Q: What does r2SCAN give for GaCo₄Ge₃ in R3?
A: The formation energy is -0.09 eV/atom.